First-principles data

vacant O site near the boundary between non-crystalline HfO$_{2}$ and non-crystalline Al$_{2}$O$_{3}$, interface 1, depth 0.9 Å into a-HfO$_{2}$, CN(Al) = 1, CN(Hf) = 2
functional: HSE06
remark: one site in one model; a metastable level; the defect moves or rebonds away from this site; a nearby site is lower; a lower state of another sort isn't counted; not converged with the cell's size; a lower structure may be missing; this method missed its lab check; includes rebonding
vertical charge transition level above the VBM of amorphous HfO$_{2}$ (charge +1 → +2): 1.33 eV
ΔQ (+2/+1): 22.4 amu^½ Å